A disordered solid solution of CdSiP$_{1.25}$As$_{0.75}$ (space group I$\bar{4}$2d) was studied in HSE06, where its calculated energy band gap equals 1.85 eV.
A random alloy of SrNb0.25Ge0.75O3 (space group Pm-3m) was studied in HSE06, where its calculated energy band gap equals 1.33 eV.
Within HSE06, a disordered solid solution of Ga$_{0.633}$Al$_{0.367}$N (space group P6$_3$mc) is found to have a calculated energy band gap of 4.00 eV.
Within r2SCAN, NiPd$_3$Si$_4$ (space group P2$_1$/m) is found to have a calculated energy band gap of 0.00 eV.